{"formula": "CoRh2Pt3", "sg": "P21/m", "xc": "r2SCAN", "resistivity × MFP, worst axis [×10⁻¹⁶ Ω m²]": 10.8, "current spin polarization [%]": 7}
{"formula": "Ag₂PbZrCl₈", "sg": "P1̄", "xc": "r2SCAN+rVV10 shifted to the HSE06 gap", "index of refraction at 24° to the b-axis for a wavelength of 589 nm": 1.98, "refractive index n for 589 nm light polarised at 25° to the c axis": 2.12, "n (λ = 589 nm, E at 37° to a)": 2.14}
{"formula": "GaGeS₃", "sg": "C2/m", "xc": "r2SCAN+rVV10", "principal component of the electric field gradient at the gallium site [×10²¹ V/m²]": -5.37, "asymmetry parameter of the electric field gradient at Ga": 0.04, "Ga quadrupolar coupling magnitude [MHz]": 22.2, "highest Ga NQR frequency [MHz]": 11.1, "principal component of the electric field gradient at the germanium site [×10²¹ V/m²]": -0.63, "asymmetry parameter of the electric field gradient at Ge": 0.39}
{"formula": "C4H20N4O6P2Zn", "sg": "P21/c", "xc": "r2SCAN+rVV10", "stiffness coefficient c44 [GPa]": 10.7, "stiffness coefficient c55 [GPa]": 16.2, "stiffness coefficient c66 [GPa]": 6.9, "stiffness coefficient c15 [GPa]": -0.7, "stiffness coefficient c25 [GPa]": 4.2, "stiffness coefficient c35 [GPa]": 1.0}
{"formula": "Mn₂RhZn", "sg": "F4̄3m", "xc": "r2SCAN", "Drude plasma energy ħΩ_p [eV]": 3.58, "rms electron group velocity at EF [×10⁵ m/s]": 3.87, "product of electrical resistivity ρ and carrier mean free path λ [×10⁻¹⁶ Ω m²]": 15.3}
{"formula": "RbNiPdF₆", "sg": "C2", "xc": "r2SCAN+U", "E_hull [meV per atom]": 68, "volumetric mass density [g cm⁻³]": 3.95}
{"formula": "rubidium dimolybdate (Rb₂Mo₂O₇)", "sg": "Ama2", "xc": "r2SCAN shifted to the HSE06 gap", "refractive index n along [100] at λ = 589 nm": 1.94, "n (E ∥ b, λ = 589 nm)": 1.90, "nc(589 nm)": 1.89}
{"formula": "Zr₃C₂Sb", "sg": "P6₃/mmc", "xc": "r2SCAN", "remark": "metallic, and in good metals electrons carry most of the heat", "ratio of bulk to shear moduli (K/G)": 1.87, "longitudinal wave velocity [km/s]": 6.24, "transverse speed of sound [km/s]": 3.49, "Debye sound velocity vD [km/s]": 3.88, "ΘD [K]": 455, "lower limit of lattice thermal conductivity [W/(m K)]": 1.1}
{"formula": "C27H33N3O5", "sg": "P1", "xc": "r2SCAN+rVV10", "me* [m_e]": 3.50}
{"formula": "CdBeSe₂", "sg": "Pmc2₁", "xc": "r2SCAN", "stiffness coefficient c44 [GPa]": 25.8, "stiffness coefficient c55 [GPa]": 22.9, "stiffness coefficient c66 [GPa]": 22.0}
{"formula": "MgZr₂In₅", "sg": "Pbam", "xc": "r2SCAN", "mean Mg Bader volume [Å3]": 6.8, "mean Zr Bader volume [Å3]": 18.6, "mean In Bader volume [Å3]": 26.1}
{"formula": "W₄Mo₅", "sg": "I4/mmm", "xc": "r2SCAN", "D(EF) [per eV per atom]": 0.45}
{"formula": "barium gallate (BaGa₂O₄)", "sg": "Cc", "xc": "r2SCAN", "bandgap (r2SCAN, SOC not included) [eV]": 3.58}
{"formula": "Y₃NiZn", "sg": "Fmmm", "xc": "r2SCAN", "Drude plasma energy ħΩ_p [eV]": 2.65, "rms electron group velocity at EF [×10⁵ m/s]": 2.80, "product of electrical resistivity ρ and carrier mean free path λ [×10⁻¹⁶ Ω m²]": 21.3, "minimum plasma frequency [eV]": 2.06, "ωp,max [eV]": 3.53, "ρλ product along the best axis [×10⁻¹⁶ Ω m²]": 12.8}
{"formula": "CaPtCuSi₂", "sg": "I4̄m2", "xc": "r2SCAN", "compression modulus [GPa]": 118}
{"formula": "Mg₂Pd₈Zn", "sg": "P4/mmm", "xc": "r2SCAN", "reflectance at 450 nm [%]": 57, "reflectance at 550 nm [%]": 58, "reflectance at 633 nm [%]": 58, "reflectance at 650 nm [%]": 58}
{"formula": "VCrFe₂", "sg": "Cmm2", "xc": "r2SCAN", "resistivity × MFP, worst axis [×10⁻¹⁶ Ω m²]": 49.5}
{"formula": "Lu₂Cu₂In", "sg": "P4/mbm", "xc": "r2SCAN", "wavelength of the dip in reflectivity [nm]": 480, "reflectance at the dip minimum [%]": 42}
{"formula": "Cs₅SbS₄F₂", "sg": "Amm2", "xc": "HSE06", "theoretical minimum direct band gap [eV]": 3.37, "bandgap calculated with spin–orbit coupling (SOC) [eV]": 3.37, "theoretical spin-orbit-corrected direct band-gap energy [eV]": 3.37}
{"formula": "NbMn₂Ni₉", "sg": "P4/mmm", "xc": "r2SCAN", "real part of the dielectric function at 633 nm": 3.6, "ε2 at 633 nm": 32}
{"formula": "C₁₆H₁₅FN₂O₄", "sg": "P1̄", "xc": "r2SCAN+rVV10", "me* [m_e]": 34.00}
{"formula": "TmCrB₄", "sg": "Pbam", "xc": "HSE06", "remark": "4f levels left out", "theoretical Eg [eV]": 0.00}
{"formula": "MnNiCuIn", "sg": "F-43m", "xc": "r2SCAN", "Mn magnetic moment [μB]": 3.91, "Ni magnetic moment [μB]": 0.32, "Cu magnetic moment [μB]": 0.04, "In magnetic moment [μB]": -0.03}
{"formula": "KAgHfCl₆", "sg": "P3̄1c", "xc": "r2SCAN+rVV10 shifted to the HSE06 gap", "n∞": 1.75, "ε∞": 3.06, "refractive index n (λ = 589 nm)": 1.78, "long-wavelength birefringence": 0.031, "birefringence at a wavelength of 589 nm": 0.036, "Abbe value": 32}